Rb3Ni2Br7 (I4/mmm)
functional: r²SCAN
highest magnetic moment on any atom: 1.48 Bohr magnetons
saturation magnetisation μ_0M_s: 0.00 T
energy advantage of parallel spin alignment over the best alternative arrangement: -184 meV per magnetic atom

NaLiAl2Te4 (I-4), pair: Li Na
functional: a learned potential
minimum energy cost of exchanging two atoms (MLIP): -0.08 eV
relative energy of the lowest alternative ordering in a small cell (MLIP): -7 meV/atom

Li2FeSe2 (Ibam)
functional: r²SCAN+rVV10
formation energy: -0.96 eV/atom

NaRa2IO6 (P63/mmc)
functional: r²SCAN
mass of O2 liberated in step 1 per unit mass of starting material: 9.2 %

Cs2CdCl4 (Fddd)
functional: GGA-PBE
D_calc: 2.81 g/cm3
formation energy with respect to competing phases: 4 meV/atom
energy of cohesion: 2.81 eV/atom

CoNiAl2 (Fm-3m)
functional: GGA-PBE
D_calc: 5.97 g/cm3
formation energy with respect to competing phases: 29 meV/atom
energy of cohesion: 4.75 eV/atom
density of states at the Fermi level: 0.61 per eV per atom

UOsSn (F-43m)
functional: GGA-PBE
D_calc: 12.88 g/cm3
formation energy with respect to competing phases: 262 meV/atom
energy of cohesion: 5.85 eV/atom
density of states at the Fermi level: 1.75 per eV per atom

IrSi3 (P6_3mc)
functional: r²SCAN
formation energy: 0.21 eV/atom

KTaCl6 (Pmmn)
functional: r²SCAN+rVV10
magnetic moment: 0.00 μB/atom

TlTbF6 (Amm2)
functional: HSE
remark: 4f levels left out
calculated Eg^dir: 4.31 eV

Ta3Fe5B2 (P4/mbm)
functional: r²SCAN
calculated Eg: 0.00 eV

CsWOF5 (I4mm)
functional: HSE06+D3
V/N: 28.5 Å³/atom